Computed values

* AgLa₂LiO₂Se₂ (No. 115), in the unit cell of LiLa₂AgO₂S₂: HSE06 calculated smallest valence-to-conduction band gap at the same k-point 3.240 eV
* PbGeO₃ (No. 59): r²SCAN+rVV10 calculated smallest valence-to-conduction band gap at the same k-point 2.990 eV
* PbSnS2 (Amm2): HSE06 calculated smallest valence-to-conduction band gap at the same k-point 1.314 eV
* GeH₄ (No. 19): r²SCANh calculated smallest valence-to-conduction band gap at the same k-point 7.141 eV